Calculated properties

Crystal  Case  Theory  Remark  Ru-F distance of the bond formed in the reaction, in the product geometry [Å]
non-crystalline Al2O3 with an areal fluorine density of 7.2 atoms nm⁻²  reaction Ru(tmm)(CO)3 → Ru(tmm)(CO)2* + CO (Ru(tmm)(CO)3 = tricarbonyl(trimethylenemethane)ruthenium), 1.11 nm² periodic slab model  r²SCAN+rVV10  one patch of a glass that a learned potential made; the slab has a lower form  2.26